Simulation summary

- zirconium tungsten boride (Zr2WB6) (space group P6/mmm, #191), H_i defect: r²SCAN binding energy for single-H insertion -1.98 eV, ΔV on adding one H atom 2.8 Å^3, difference in total cell magnetic moment (with minus without one interstitial H atom) -0.22 μB
- ScZrAl6 (space group Fm-3m), interstitial H: r²SCAN binding energy for single-H insertion -0.69 eV, ΔV on adding one H atom 2.5 Å^3, difference in total cell magnetic moment (with minus without one interstitial H atom) 0.00 μB
- yttrium platinum silicide (YPt2Si2) (space group P4/nmm, #129), H_i defect: r²SCAN binding energy for single-H insertion -0.55 eV, ΔV on adding one H atom 2.2 Å^3, difference in total cell magnetic moment (with minus without one interstitial H atom) 0.00 μB
- PrPt (space group Pnma), interstitial H: r²SCAN (remark: 4f moments left out) binding energy for single-H insertion 0.15 eV, ΔV on adding one H atom 4.1 Å^3, difference in total cell magnetic moment (with minus without one interstitial H atom) 0.00 μB
- BaAl2 intermetallic (space group Imma, #74), H_i defect: r²SCAN binding energy for single-H insertion 0.37 eV, ΔV on adding one H atom 21.9 Å^3, difference in total cell magnetic moment (with minus without one interstitial H atom) 0.00 μB
- AlB2-type ZrB2, H_i defect: r²SCAN binding energy for single-H insertion -1.55 eV, ΔV on adding one H atom 2.2 Å^3, difference in total cell magnetic moment (with minus without one interstitial H atom) 0.00 μB
- SmAlO3 (space group Imma), interstitial H: r²SCAN (remark: 4f moments left out) binding energy for single-H insertion -3.66 eV, ΔV on adding one H atom 4.5 Å^3, difference in total cell magnetic moment (with minus without one interstitial H atom) 0.98 μB
- Ca5Pt2Sn intermetallic (space group I4/mcm, #140), H_i defect: r²SCAN binding energy for single-H insertion 0.91 eV, ΔV on adding one H atom -5.5 Å^3, difference in total cell magnetic moment (with minus without one interstitial H atom) 0.00 μB
- Pr3Mg2Pd6 intermetallic (space group Im-3m, #229), H_i defect: r²SCAN (remark: 4f moments left out) binding energy for single-H insertion 0.73 eV, ΔV on adding one H atom -0.2 Å^3, difference in total cell magnetic moment (with minus without one interstitial H atom) -0.87 μB
- LuZrPd2 intermetallic (space group P4/nmm, #129), H_i defect: r²SCAN binding energy for single-H insertion 0.78 eV, ΔV on adding one H atom 2.8 Å^3, difference in total cell magnetic moment (with minus without one interstitial H atom) 0.00 μB
- ScPdGa4 intermetallic (space group Cmcm, #63), H_i defect: r²SCAN binding energy for single-H insertion -0.55 eV, ΔV on adding one H atom 5.7 Å^3, difference in total cell magnetic moment (with minus without one interstitial H atom) 0.00 μB
- Ca5Pt2Bi intermetallic (space group I4/mcm, #140), H_i defect: r²SCAN binding energy for single-H insertion 0.93 eV, ΔV on adding one H atom -7.0 Å^3, difference in total cell magnetic moment (with minus without one interstitial H atom) 0.00 μB